Calculations on tetragonal La8AgAuAl2 [I4/mmm] with r2SCAN yield a volume of 30.0 Å³/atom.